Calculated properties

HSE06 ΔSCF on r2SCAN+rVV10 geometries gives a surface O atom (bonded to Si, and to Mn of the adsorbate; 0.3 Å below the adsorbate-free surface's top heavy atom) beside the adsorbed product of the step O-Mn(EtCp)* + H2S → O-Mn(SH)* + EtCpH (earlier: Mn(EtCp)2 binds at O-H and loses EtCp as EtCpH) on SiO₂(101) (α-cristobalite, single SiOH: 4.9 nm⁻²) (areal coverage of 0.61 per square nanometer) (remark: its lab check passed, but had no case like this; the product may have lower forms) a BE(O 1s) relative to E_vac of the surface prior to adsorption (single-line experimental calibration) of 535.93 eV and an O 1s chemical shift referenced to the substrate's own O 1s line of -2.02 eV.

r2SCAN ΔSCF on r2SCAN+rVV10 geometries predicts that a surface O atom (bonded to Ir, and to C of the adsorbate; 0.7 Å above the adsorbate-free surface's top heavy atom) beside reacted Co(CO)3(NO) (split into C2CoNO3 (on Ir) and CO (on Ir and O)) on Ir(111), with a quarter layer of O in fcc hollows (2×2) (coverage 0.98 per nm²) (remark: its lab check passed, but had no case like this; other products may be lower) has a binding energy of the O 1s photoemission line (zero at the Fermi level, calibrated using one measured line) of 530.64 eV.